{"formula": "MoF₆* + H* → MoF₅* + HF* step on the (110) surface of Mo", "xc": "RPBE//rev-vdW-DF2", "remark": "this method puts whole depositions too far uphill; an adsorbed state has a lower form, perhaps behind a barrier", "ΔE_rxn (species adsorbed separately) [eV]": -0.16}
{"formula": "gaseous ZnCl2", "case": "name: zinc dichloride", "xc": "CCSD(T)//ωB97X-D3(BJ)", "remark": "not checked against measurements", "adiabatic ionization energy [eV]": 11.75, "EA_vert [eV]": 0.28, "adiabatic electron affinity Eea [eV]": 1.02, "VDE of the anion [eV]": 2.33}
{"formula": "gas-phase dissociative electron attachment e⁻ + MgCp(NCO) → Mg(NCO) + Cp⁻", "xc": "B2GP-PLYP-D3(BJ)//ωB97X-D3(BJ)", "remark": "not checked against measurements", "thermochemical reaction threshold ΔE(0 K) [eV]": 1.77}
{"formula": "pristine Ir(111)", "case": "Si atom (in C3H9Si; bonded to 3 C, and to Ir of the surface) of reacted SiMe3Cl (split into C3H9Si (on Ir) and Cl (on Ir)), coverage 0.98 per nm²", "xc": "r2SCAN on r2SCAN+rVV10 geometries", "remark": "other products may be lower", "ground-state Bader charge of Si [e]": 2.53, "Bader charge on Si in the core-hole state, including the charge of the hole [e]": 1.42, "adsorbate Bader electron gain in the core-hole state (overstates charge transfer)": 1.07}
{"formula": "TiBr₄ adsorbate on the Si termination of TiSi(210) (axis convention b < c < a)", "xc": "RPBE//rev-vdW-DF2", "remark": "the same calculation in rev-vdW-DF2 missed its lab check", "E_ads (negative if bound) [eV]": -0.67, "reaction energy of formation from solid titanium, gaseous HBr and gaseous H₂ [eV]": -5.42}
{"formula": "bare Pt(111) surface", "case": "reaction [C4H9S]* + Hf(NMe2)4 → NMe2* + [C4H9S]Hf(NMe2)3 (Hf(NMe2)4 = tetrakis(dimethylamido)hafnium) at a full inhibitor layer of butanethiol (bound by BuSH → C4H9S* + ½ H2; 5.4 per nm²), 1.67 nm² cell, gas at 10 Pa", "xc": "transition-state theory on optB88-vdW//r2SCAN+rVV10", "remark": "not checked against measurements; a surface atom is drawn up, over an unknown barrier; an inhibitor lifts off the surface, over an unknown barrier; from a constrained structure, not a true saddle; the final products' energy is unknown; with estimated vibrations", "log10 of the net rate per site in s⁻¹ at 150 °C, ignoring competing reactions": -37.3, "log10 of the net rate per site in s⁻¹ at 250 °C, ignoring competing reactions": -31.4, "log10 of the net rate per site in s⁻¹ at 350 °C, ignoring competing reactions": -27.3}
{"formula": "2×1-reconstructed Si(001), otherwise H-terminated", "case": "reaction I* + H* → HI(g) (recombinative desorption) at facing atoms of two dimer rows (Si-I and Ge-H), 2.36 nm² cell", "xc": "r2SCAN+rVV10", "remark": "not checked against measurements; a state with two lone dangling bonds may have a lower, spin-polarized form", "reaction energy with products at infinite separation [eV]": 3.02}
{"formula": "zinc-blende GaAs", "sg": "F-43m", "case": "Be on Ga's site, charge -1, no free-carrier scattering, 1e20 defects/cm³", "xc": "HSE06 (partly with r2SCAN force constants) + T-matrix and Boltzmann transport", "remark": "the same calculation in r2SCAN missed its lab check on dopants that give free carriers; the defect's scattering is probably a little low", "mean phonon-defect scattering rate τ⁻¹ at 0.5 THz from the force-constant perturbation VK alone [ns⁻¹]": 0.0013, "mean phonon-defect scattering rate τ⁻¹ at 1 THz from the force-constant perturbation VK alone [ns⁻¹]": 0.030, "mean phonon-defect scattering rate τ⁻¹ at 1.5 THz from the force-constant perturbation VK alone [ns⁻¹]": 0.24, "mean phonon-defect scattering rate τ⁻¹ at 2 THz from the force-constant perturbation VK alone [ns⁻¹]": 2.2, "mean phonon-defect scattering rate τ⁻¹ at 3 THz from the force-constant perturbation VK alone [ns⁻¹]": 12, "mean phonon-defect scattering rate τ⁻¹ at 4 THz from the force-constant perturbation VK alone [ns⁻¹]": 4.0}
{"formula": "clean, step-free B32 LiAl(111) surface terminated by Al", "case": "cut with its top layer 0.92 Å above the next (Li) layer, primitive surface cell", "xc": "LAK + Boltzmann transport", "remark": "the same calculation in r2SCAN missed its lab check on pure metals", "diffuse scattering fraction 1 - p (0 for specular scattering)": 0.734, "resistivity increase due to surface scattering times film thickness, per surface, for thick films [μΩ cm nm]": 71.21, "unrelaxed 1 − p, with p the Fuchs specularity parameter (0 for specular reflection)": 0.740, "excess resistivity × film thickness per surface, thick-film limit, assuming completely diffuse surface scattering [μΩ cm nm]": 97.07}
{"formula": "AlMe3 adsorbed on hydroxylated bixbyite In2O3(111), with 3.4 bridging OH per nm²", "case": "coverage 0.56 per nm², intact", "xc": "ωB97M-V//r2SCAN+rVV10", "remark": "not checked against measurements; counts from the monomer, though the vapour can be largely dimers; at best metastable, as a reacted form is lower in r2SCAN+rVV10", "adsorption energy E_ads (negative = exothermic) [eV]": -2.20}
{"formula": "wurtzite GaN", "case": "Hᵢ-As_N pair, charge -1, Cs symmetry", "xc": "HSE06 at r2SCAN's lattice", "smallest bond length r(H–Ga) at the defect centre [Å]": 1.619}
{"formula": "a free-standing (101) film of 8 cation layers cut from polar orthorhombic (Pca21) HfO2", "case": "polar axis c, with 1 × (3 O replaced by 2 N) on each face per 36 Å² cell, faces named by its polarization as cut", "xc": "r2SCAN on r2SCAN+rVV10 geometries", "remark": "not checked against measurements", "polymorph energy of the bulk from which the slab was cut, measured from the monoclinic (P21/c) bulk [meV per cation]": 61.7}
{"formula": "amorphous InGaZnO4", "case": "Zn atom (bonded to 5 O; 3.22 Å from the defect) at interstitial H (charge -1; as a hydroxyl; nearest metals Ga at 2.3 Å, Ga at 2.4 Å, Ga at 2.7 Å, Zn at 2.7 Å and Zn at 2.7 Å)", "xc": "HSE06 on r2SCAN geometries", "remark": "such values missed their lab check; a learned potential made the glass; the structure isn't a minimum in HSE06; it may ionize in a larger cell; metals trap two of the electrons, and in HSE06 such forms are almost never as stable as charge +1; includes a lasting rearrangement of the glass", "QCC C_Q for Zn-67 [MHz]": 14.8}
{"formula": "aqueous cleavage of the Si-O bond of Si(CH=CH2)(OH)2-OSiH3 (a cluster model of a low-k film or a silane's monolayer) by HF", "case": "3 further explicit waters, etchant at 1 mol/L, associative path", "xc": "ωB97M-V/SMD//B3LYP-D4", "remark": "this method missed its lab check", "Δ‡G at 25 °C (greatest increase from the reactants or any preceding local minimum) [kJ/mol]": 53.4, "log10 of the reaction rate per bond in 1/s from the Eyring equation at 25 °C with 1 M etchant": 3.4, "log10 of the bimolecular Eyring rate constant per bond (L mol⁻¹ s⁻¹, 25 °C, dilute limit)": 3.4}
{"formula": "gas-phase reaction SiH3(OMe) → SiH4 + HCHO", "xc": "transition-state theory on PBE0-D3(BJ)", "remark": "not checked against measurements", "log10 k_uni (s⁻¹) in the high-pressure limit at 200 °C": -20.1, "log10 k_uni (s⁻¹) in the high-pressure limit at 300 °C": -14.4, "log10 k_uni (s⁻¹) in the high-pressure limit at 400 °C": -10.3}
{"formula": "bare tetragonal W2N(001), of the β-Mo2N type", "case": "reaction aniline → C6H6N* + H* (by C-H scission, on the surface's metal atoms), 1.46 nm² cell", "xc": "r2SCAN+rVV10", "remark": "the slab has a lower form", "net Bader charge of the reacting W atom at the TS [e]": 1.19, "net Bader charge of the reacting C atom at the TS [e]": -0.36, "net Bader charge of the reacting H atom at the TS [e]": -0.20}
{"formula": "SiO₂ (amorphous, surface OH: 4.1 nm⁻²)", "case": "band of the symmetric Si-O stretch of O bonded to C and Si (mixed with the skeletal bend at Si bonded to C and three O; one mode per cell) at the reacting site after the step O-H* + SiPh(OMe)3 → O-SiPh(OMe)2* + MeOH, 1.5 nm² cell", "xc": "rev-vdW-DF2", "remark": "not checked against measurements; one small patch, and a learned potential made the glass; the product may have lower forms", "infrared band strength per cell for out-of-plane polarisation [km/mol]": 3.2}
{"formula": "gas-phase ion-pair formation e⁻ + MnMe(CO)3 → Mn(CO)3⁺ + CH3⁻ + e⁻", "xc": "PBE0-D3(BJ)//ωB97X-D3(BJ)", "remark": "not checked against measurements; a ground state's spin is unsure", "thermochemical reaction threshold ΔE(0 K) [eV]": 8.61}
{"formula": "a-InZnO (In:Zn = 1:3)", "case": "54 Zn atoms, defect-free, quenched sample 3", "xc": "LAK on r2SCAN geometries", "remark": "such values missed their lab check; a learned potential made the glass", "mean absolute ⁶⁷Zn quadrupolar coupling constant C_Q over all sites [MHz]": 21.5, "⟨abs(C_Q)⟩ of ⁶⁷Zn over the 41 sites with 4 Zn–O bonds each [MHz]": 21.7, "⟨abs(C_Q)⟩ of ⁶⁷Zn over the 11 sites with 5 Zn–O bonds each [MHz]": 15.9}
{"formula": "gaseous MoCp⁻", "case": "anion of: (cyclopentadienyl)molybdenum", "xc": "ωB97M-V//ωB97X-D3(BJ)", "lowest-energy spin multiplicity": 7}
{"formula": "3C-SiC (space group F-43m) doped with 1.5×10²¹ cm⁻³ Sb occupying 3.12% of the C sites", "case": "periodic array of neutral dopants, at the undoped r2SCAN lattice, no spin-orbit coupling", "xc": "HSE06 on r2SCAN geometries", "remark": "not checked against measurements", "mean energy of the second-lowest Sb p level in the valence band (above the valence band edge) [eV]": -0.140, "bottom of the second-lowest Sb p level in the valence band (above the valence band edge) [eV]": -0.140, "top of the second-lowest Sb p level in the valence band (above the valence band edge) [eV]": -0.140, "filling of the second-lowest Sb p level in the valence band [%]": 100, "share on Sb of the second-lowest Sb p level in the valence band [%]": 30}
{"formula": "the gas-phase reaction HfF3(OH) → HfF2(OH) + F", "xc": "a collision-limit estimate on ωB97M(2)//PBE0-D3(BJ)", "remark": "not checked against measurements", "upper limit of log10 k∞ (k∞ in s⁻¹) at 200 °C": -55.5, "upper limit of log10 k∞ (k∞ in s⁻¹) at 300 °C": -42.9, "upper limit of log10 k∞ (k∞ in s⁻¹) at 400 °C": -34.0}
{"formula": "amorphous In-Ga-Zn-O (In:Ga:Zn = 3:1:1)", "case": "Ga atom (bonded to 4 O; 3.09 Å from the defect) at an O vacancy (charge +2; the missing O was bonded to 2 In and 2 Zn; nearest metals Zn at 2.2 Å, Zn at 2.7 Å, In at 2.9 Å, Ga at 3.1 Å and Ga at 3.1 Å)", "xc": "r2SCAN meta-GGA", "remark": "such values missed their lab check; a learned potential made the glass", "⁷¹Ga quadrupolar coupling constant C_Q [MHz]": 7.3, "quadrupolar asymmetry": 0.43}
{"formula": "gas-phase dissociation Mo(EtCp)H2⁻ → MoH2⁻ + EtCp", "xc": "ωB97M-V//ωB97X-D3(BJ)", "remark": "not checked against measurements; a ground state's spin is unsure", "fragmentation energy at 0 K [eV]": 3.55}